DFT results

| crystal | symmetry | functional | result |
|---|---|---|---|
| Bi5MnFe4O15 | #1 | r2SCAN+U | electrons per atom (filled shells, Bi 6s) 1.8; band centre from the valence band top (filled shells, Bi 6s) -8.82 eV; electrons per atom (filled shells, Bi 6p) 1.3; band centre from the valence band top (filled shells, Bi 6p) -4.06 eV; electrons per atom (filled shells, Mn 3d) 4.9; band centre from the valence band top (filled shells, Mn 3d) -3.55 eV |
| V8CrAl2 | C2/m | DFT (r2SCAN) | electrons per atom (filled shells, V 3d) 4.0; band centre from the Fermi level (filled shells, V 3d) -1.69 eV; electrons per atom (filled shells, Cr 3d) 5.3; band centre from the Fermi level (filled shells, Cr 3d) -1.90 eV; electrons per atom (filled shells, Al 3p) 2.5; band centre from the Fermi level (filled shells, Al 3p) -3.02 eV |
| SmCo2Al8 | Pbam | DFT (r2SCAN) | electrons per atom (filled shells, Sm 5d) 2.5; band centre from the Fermi level (filled shells, Sm 5d) -2.93 eV; electrons per atom (filled shells, Co 3d) 8.1; band centre from the Fermi level (filled shells, Co 3d) -2.19 eV; electrons per atom (filled shells, Al 3p) 2.2; band centre from the Fermi level (filled shells, Al 3p) -4.06 eV |
| Tl2FeSnF6 | #59 | r2SCAN+U | electrons per atom (filled shells, Tl 6s) 1.9; band centre from the valence band top (filled shells, Tl 6s) -4.58 eV; electrons per atom (filled shells, Tl 6p) 0.5; band centre from the valence band top (filled shells, Tl 6p) -4.85 eV; electrons per atom (filled shells, Fe 3d) 6.1; band centre from the valence band top (filled shells, Fe 3d) -3.35 eV |
| K2InVCl6 | P-1 | r2SCAN+U+rVV10 | electrons per atom (filled shells, K 3p) 6.0; band centre from the valence band top (filled shells, K 3p) -13.09 eV; electrons per atom (filled shells, In 5s) 1.9; band centre from the valence band top (filled shells, In 5s) -2.19 eV; electrons per atom (filled shells, In 5p) 0.9; electrons per atom (filled shells, V 3d) 3.4 |
| Na2CuCoF6 | #14 | r2SCAN+U | electrons per atom (filled shells, Cu 3d) 9.1; band centre from the valence band top (filled shells, Cu 3d) -2.46 eV; electrons per atom (filled shells, Co 3d) 7.1; band centre from the valence band top (filled shells, Co 3d) -2.92 eV; electrons per atom (filled shells, F 2p) 5.8; band centre from the valence band top (filled shells, F 2p) -4.61 eV |
| Pa2Os3Si | #166 | DFT (r2SCAN) | electrons per atom (filled shells, Pa 6d) 3.0; band centre from the Fermi level (filled shells, Pa 6d) -3.12 eV; electrons per atom (filled shells, Pa 5f) 1.7; band centre from the Fermi level (filled shells, Pa 5f) -1.40 eV; electrons per atom (filled shells, Os 5d) 6.9; band centre from the Fermi level (filled shells, Os 5d) -2.69 eV |
| C12H16Br2O2 | #2 | r2SCAN+rVV10 | electrons per atom (filled shells, C 2p) 2.8; band centre from the valence band top (filled shells, C 2p) -5.01 eV; electrons per atom (filled shells, H 1s) 0.7; band centre from the valence band top (filled shells, H 1s) -5.24 eV; electrons per atom (filled shells, O 2p) 4.4; band centre from the valence band top (filled shells, O 2p) -5.28 eV |
| Mg2Al2Te5 | P-3m1 | r2SCAN+rVV10 | electrons per atom (filled shells, Al 3p) 1.8; electrons per atom (filled shells, Te 5s) 1.8; band centre from the valence band top (filled shells, Te 5s) -11.09 eV; electrons per atom (filled shells, Te 5p) 4.8; band centre from the valence band top (filled shells, Te 5p) -2.53 eV |
| YScAgGa | #216 | DFT (r2SCAN) | electrons per atom (filled shells, Ga 4s) 1.3; band centre from the Fermi level (filled shells, Ga 4s) -6.41 eV; electrons per atom (filled shells, Ga 4p) 2.8; band centre from the Fermi level (filled shells, Ga 4p) -1.96 eV |
| AgAuZn14 | #38 | DFT (r2SCAN) | electrons per atom (filled shells, Ag 4d) 9.9; band centre from the Fermi level (filled shells, Ag 4d) -5.73 eV; electrons per atom (filled shells, Au 5d) 9.8; band centre from the Fermi level (filled shells, Au 5d) -5.52 eV; electrons per atom (filled shells, Zn 3d) 10; band centre from the Fermi level (filled shells, Zn 3d) -8.10 eV |
| Hf2CoAs2 | #194 | DFT (r2SCAN) | electrons per atom (filled shells, Hf 5d) 3.2; band centre from the Fermi level (filled shells, Hf 5d) -3.32 eV; electrons per atom (filled shells, Co 3d) 7.9; band centre from the Fermi level (filled shells, Co 3d) -2.17 eV; electrons per atom (filled shells, As 4s) 1.5; band centre from the Fermi level (filled shells, As 4s) -12.49 eV |
| C6H3N3O2S | P21/c | r2SCAN+rVV10 | electrons per atom (filled shells, N 2p) 3.0; band centre from the valence band top (filled shells, N 2p) -4.21 eV; electrons per atom (filled shells, S 3p) 3.1; band centre from the valence band top (filled shells, S 3p) -3.65 eV |
| C30H16CuN6O2 | P-1 | r2SCAN+rVV10 | electrons per atom (filled shells, N 2p) 3.5; band centre from the valence band top (filled shells, N 2p) -4.58 eV; electrons per atom (filled shells, H 1s) 0.7; band centre from the valence band top (filled shells, H 1s) -6.43 eV |
| TlB3O5 | #15 | DFT (r2SCAN) | electrons per atom (filled shells, O 2p) 4.9; band centre from the valence band top (filled shells, O 2p) -3.79 eV |
| ordered K0.25Na0.75F | #65 | DFT (r2SCAN) | electrons per atom (filled shells, K 3p) 6.0; band centre from the valence band top (filled shells, K 3p) -9.39 eV; electrons per atom (filled shells, F 2p) 5.8; band centre from the valence band top (filled shells, F 2p) -0.60 eV |